{"compound": "monoclinic ordered Sc0.5Al0.5N", "space_group": "C2/m", "system": "P substitutional on N (site 1 of 4), sublattice concentration 1/16", "method": "HSE06", "theoretical largest gap near E_F [eV]": 1.628, "theoretical E_LUMO − E_HOMO [eV]": 1.628}
{"compound": "rocksalt BaO", "space_group": "Fm-3m", "system": "Ce substitutional on Ba, x_Ce = 25%", "method": "DD-r2SCANH", "remark": "doubtful: the moment doesn't fit the electron count, so bands are partly filled on this k-mesh", "theoretical largest gap near E_F [eV]": 1.670, "theoretical E_LUMO − E_HOMO [eV]": 0.000, "M_tot per cell [μB]": 1.333, "highest spin magnetic moment among all atomic sites [μB]": 1.071, "observed": "undoped BaO (rocksalt, Fm-3m): band gap 4.0 eV"}
{"compound": "triclinic In3Ga5P2As6", "space_group": "P1", "system": "Zn substitutional on In (site 3 of 3), sublattice concentration 1/6", "method": "HSE06", "theoretical largest gap near E_F [eV]": 0.759, "theoretical E_LUMO − E_HOMO [eV]": 0.000}
{"compound": "monoclinic ScAgV2O7", "space_group": "C2", "system": "neutral O monovacancy (site 1 of 4), 33-atom simulation cell", "method": "HSE06", "theoretical largest gap near E_F [eV]": 3.041, "theoretical E_LUMO − E_HOMO [eV]": 3.041}
{"compound": "hexagonal Mg2LaZnP3", "space_group": "P63/mmc", "system": "Sb substitutional on P (3-fold site), sublattice concentration 1/18", "method": "HISS", "theoretical largest gap near E_F [eV]": 1.261, "theoretical E_LUMO − E_HOMO [eV]": 1.261}
{"compound": "MgScAg2F7", "space_group": "Imm2", "system": "Br substituting for F (site 1 of 6), 1 in 28", "method": "HSE06", "theoretical largest gap near E_F [eV]": 3.559, "theoretical E_LUMO − E_HOMO [eV]": 3.559}
{"compound": "MgZn3SeTe3", "space_group": "Cm", "system": "neutral Te vacancy (next to 4 Zn), 32-atom cell", "method": "HSE06", "theoretical largest gap near E_F [eV]": 1.612, "theoretical E_LUMO − E_HOMO [eV]": 1.612}
{"compound": "monoclinic ScInAl6N8", "space_group": "C2/m", "method": "LAK", "theoretical largest gap near E_F [eV]": 2.538, "theoretical E_LUMO − E_HOMO [eV]": 2.538}
{"compound": "orthorhombic Ag2CdSiSe2Te2", "space_group": "Fmm2", "system": "Bi substitutional on Te, sublattice concentration 1/8", "method": "HSE06", "theoretical largest gap near E_F [eV]": 0.461, "theoretical E_LUMO − E_HOMO [eV]": 0.000}
{"compound": "chalcopyrite CdSnP2", "space_group": "I-42d", "system": "F substitutional on P, sublattice concentration 1/16", "method": "HSE06", "theoretical largest gap near E_F [eV]": 1.192, "theoretical E_LUMO − E_HOMO [eV]": 1.192, "observed": "undoped CdSnP2 (chalcopyrite, I-42d): band gap 1.17 eV"}
{"compound": "IrN2", "space_group": "P21/c", "system": "Nb substituting for Ir, 6.25% Nb", "method": "vdW-DF3-opt1", "theoretical largest gap near E_F [eV]": 0.272, "theoretical E_LUMO − E_HOMO [eV]": 0.272}
{"compound": "tetragonal LiAgGa2S4", "space_group": "I-4", "system": "Pb substitutional on Ag, sublattice concentration 1/4", "method": "HSE06", "theoretical largest gap near E_F [eV]": 2.172, "theoretical E_LUMO − E_HOMO [eV]": 0.000}